r2SCAN predicts that a V_O–H complex near the a-Al2O3/β-Ga2O3(-201) interface (0.7 Å into the amorphous Al2O3 from interface 2) (remark: one site in one model; a lower structure may be missing; the passivant doesn't stay bonded at the defect; its depth differs with its charge; not checked against measurements) has a binding energy (positive if bound) relative to interstitial H 4.3 Å into the β-Ga2O3 (Fermi level at the VBM of β-Ga2O3) of 1.10 eV.